Calculated properties

Li₄Tb₃TmSe₈ (R-3m) by r2SCAN -> splitting of the top two valence bands 0.02 eV
CaZnSi2O6 (C2/c) by r2SCAN -> splitting of the top two valence bands 0.00 eV
KHo(SO₄)₂·H₂O (P2₁/c) by r2SCAN -> splitting of the top two valence bands 0.00 eV
GaN (P4₂/mnm) by r2SCAN -> splitting of the top two valence bands 0.00 eV
Y₂GeWO₈ (I-4) by r2SCAN -> splitting of the top two valence bands 0.00 eV
NaRaBO3 (C2/m) by r2SCAN -> splitting of the top two valence bands 0.03 eV
AgAuAl₂Te₄ (I-42m) by r2SCAN+rVV10 -> splitting of the top two valence bands 0.00 eV
Na₂Sc₂ThTe₆ (C2/m) by r2SCAN+rVV10 -> splitting of the top two valence bands 0.00 eV
Na₂BaAs₄ (C2/c) by r2SCAN+rVV10 -> splitting of the top two valence bands 0.30 eV
Ba2RhTaO6 (P63/mmc) by r2SCAN -> splitting of the top two valence bands 0.00 eV
RbIn₂TaCl₈ (P2/m) by r2SCAN+rVV10 -> splitting of the top two valence bands 0.71 eV
Ca2CeS4 (Pbam) by r2SCAN -> splitting of the top two valence bands 0.00 eV
C12H10F3N3O (P-1) by r2SCAN+rVV10 -> splitting of the top two valence bands 0.00 eV
CsCa(NO2)3 (R3) by r2SCAN -> splitting of the top two valence bands 0.07 eV
NaBa₂TcN₄ (Pmmn) by r2SCAN -> splitting of the top two valence bands 0.14 eV
irarsite (IrAsS) (P2₁3) by r2SCAN -> splitting of the top two valence bands 0.00 eV
Lu2GeO5 (Pnma) by r2SCAN -> splitting of the top two valence bands 0.00 eV
CaBiO₃ (C2/c) by r2SCAN -> splitting of the top two valence bands 0.02 eV
Cs₂ReH₉ (P-62m) by r2SCAN -> splitting of the top two valence bands 0.00 eV
C₂₆H₃₆N₂O₁₀Zn (C2) by r2SCAN+rVV10 -> splitting of the top two valence bands 0.00 eV
Na2CdGe2Se6 (Cc) by r2SCAN+rVV10 -> splitting of the top two valence bands 0.00 eV
C₁₆H₁₇N₃O₄ (P-1) by r2SCAN+rVV10 -> splitting of the top two valence bands 0.19 eV
K₅H₃Cl₂ (C2/m) by r2SCAN+rVV10 -> splitting of the top two valence bands 0.13 eV
RbAgCdBr₄ (P2₁/m) by r2SCAN+rVV10 -> splitting of the top two valence bands 0.06 eV